Computed values

PtPd<sub>3</sub>Si<sub>8</sub> in Pm-3m
functional: SevenNet-0 (machine-learned potential)
enthalpy of formation: -0.29 eV per atom

NbWC in P-3m1
functional: HSE06
enthalpy of formation: -0.36 eV per atom

CdZn3O4 in P-4m2
functional: TM
enthalpy of formation: -1.30 eV per atom

barium aluminum tantalate (Ba<sub>2</sub>AlTaO<sub>6</sub>) in Fm-3m
functional: r2SCAN+rVV10
enthalpy of formation: -3.38 eV per atom

BiNb<sub>3</sub>Ta<sub>2</sub> in Amm2
functional: LDA
remark: doubtful: it includes the strain energy of another functional's geometry
enthalpy of formation: 0.13 eV per atom

Hg<sub>2</sub>As<sub>3</sub>Br in C2/c
functional: LDA
enthalpy of formation: -0.36 eV per atom

VCsTeSe<sub>2</sub> in P-1
functional: r²SCAN
enthalpy of formation: -0.86 eV per atom

Au<sub>2</sub>AgY in I4/mmm
functional: rev-vdW-DF2
remark: doubtful: it includes the strain energy of another functional's geometry
enthalpy of formation: -0.64 eV per atom

Pd<sub>2</sub>MgAs in Fm-3m
functional: HSE06
remark: doubtful: it includes the strain energy of another functional's geometry
enthalpy of formation: -0.67 eV per atom

Li2ZnGeS4 in I-42m
functional: r2SCAN+D3(BJ)-ATM
enthalpy of formation: -1.09 eV per atom

Zn<sub>2</sub>Cd<sub>2</sub>Mg<sub>2</sub>SeS<sub>5</sub> in P1
functional: GGA-PBEsol
enthalpy of formation: -0.93 eV per atom

Bi<sub>3</sub>Ca<sub>4</sub>K<sub>4</sub>As in I4mm
functional: r²SCAN
enthalpy of formation: -0.91 eV per atom